DFT-r2SCAN gives Cr2CoAl2Si4 (space group I4/mmm, no. 139) a bulk modulus B of 185 GPa.